{"compound": "Ga1 Nb2 Rh2 Sb1", "space_group": "I4̄2d", "method": "DFT-r2SCAN", "enthalpy of formation [eV atom⁻¹]": -0.62}
{"compound": "La1 Ni1 Sn1", "space_group": "Pnma", "method": "DFT-r2SCAN", "enthalpy of formation [eV atom⁻¹]": -0.65}
{"compound": "Co1 F1 O3 Sr2", "space_group": "Fmm2", "method": "r2SCAN+U+rVV10", "enthalpy of formation [eV atom⁻¹]": -2.69}
{"compound": "NiOsAs4", "space_group": "P2/m", "method": "DFT-r2SCAN", "enthalpy of formation [eV atom⁻¹]": -0.23}
{"compound": "Co1 Li2 O8 W2", "space_group": "P1̄", "method": "r2SCAN+U", "enthalpy of formation [eV atom⁻¹]": -2.19}
{"compound": "Li3Ni4F18", "space_group": "R3", "method": "r2SCAN+U", "enthalpy of formation [eV atom⁻¹]": -1.99}
{"compound": "Cr1 O8 S2 Tl1", "space_group": "C2/m", "method": "DFT-r2SCAN", "enthalpy of formation [eV atom⁻¹]": -1.66}
{"compound": "LiAlS2", "space_group": "Ibam", "method": "DFT-PBE", "enthalpy of formation [eV atom⁻¹]": -1.20}
{"compound": "infinite-layer CaCuO₂", "method": "r2SCAN+rVV10", "enthalpy of formation [eV atom⁻¹]": -2.06}
{"compound": "K1 S2 U1", "space_group": "R3̄m", "method": "r2SCAN+rVV10", "enthalpy of formation [eV atom⁻¹]": -1.78}
{"compound": "Li2CdSi", "space_group": "F-43m", "method": "DFT-r2SCAN", "enthalpy of formation [eV atom⁻¹]": -0.23}
{"compound": "Ca1 Ge1 K1 S3", "space_group": "Cm", "method": "DFT-r2SCAN", "enthalpy of formation [eV atom⁻¹]": -1.43}
{"compound": "Cl2 Mn2 O1", "space_group": "Fddd", "method": "r2SCAN+U+rVV10", "enthalpy of formation [eV atom⁻¹]": -1.71}
{"compound": "MnVSe2", "space_group": "R-3m", "method": "DFT-r2SCAN", "enthalpy of formation [eV atom⁻¹]": -0.93}
{"compound": "Br3 Hf2 I1", "space_group": "Cm", "method": "r2SCAN+rVV10", "enthalpy of formation [eV atom⁻¹]": -1.19}
{"compound": "Fe1 Na5 O3", "space_group": "Ama2", "method": "DFT-r2SCAN", "enthalpy of formation [eV atom⁻¹]": -1.28}
{"compound": "Sc2Zr3Os4Cl2", "space_group": "P-4m2", "method": "DFT-PBE", "enthalpy of formation [eV atom⁻¹]": -0.81}
{"compound": "As3 K1 Mn3 Na2", "space_group": "P4/nmm", "method": "DFT-r2SCAN", "enthalpy of formation [eV atom⁻¹]": -0.68}
{"compound": "AuCu3-type LaPd₃", "method": "DFT-r2SCAN", "enthalpy of formation [eV atom⁻¹]": -0.82}
{"compound": "Be1 Mg1 Si1", "space_group": "P6₃/mmc", "method": "DFT-r2SCAN", "enthalpy of formation [eV atom⁻¹]": 0.01}
{"compound": "Ag1 In1 Pd1 Zr1", "space_group": "F4̄3m", "method": "DFT-r2SCAN", "enthalpy of formation [eV atom⁻¹]": -0.47}
{"compound": "Mn2OTe", "space_group": "P4/mmm", "method": "DFT-r2SCAN", "enthalpy of formation [eV atom⁻¹]": -1.14}
{"compound": "C2 V3", "space_group": "Cmcm", "method": "DFT-r2SCAN", "enthalpy of formation [eV atom⁻¹]": -0.59}
{"compound": "La2 Mn1 O6 Pb1", "space_group": "R3", "method": "r2SCAN+U", "enthalpy of formation [eV atom⁻¹]": -2.63}